Computed values

r2SCAN on r2SCAN+rVV10 geometries gives a surface Zr atom (bonded to 6 O, and to Cl of the adsorbate; 1.5 Å below the adsorbate-free surface's top heavy atom; one of 2 alike) beside the adsorbed product of the step O-H* + HfCl4 → O-HfCl3* + HCl on hydroxylated monoclinic ZrO₂(1̄11) surface (4.5 bridging OH/nm²) (0.75 nm⁻² coverage) (remark: the product may have lower forms) a ground-state partial charge on Zr from Bader analysis of 2.65 e, a final-state Bader charge of Zr, including the core-hole charge of 2.69 e and a highest minus lowest initial-state Zr 3d5/2 core-level shift (CLS) among like atoms of 0.27 eV.